formula & space group & theory & interband ε2 (3 eV) & interband ε2 (5 eV) \\
\hline
CaMgPt2Ga & I-4m2 & DFT (r2SCAN) & 9.7 & 4.6 \\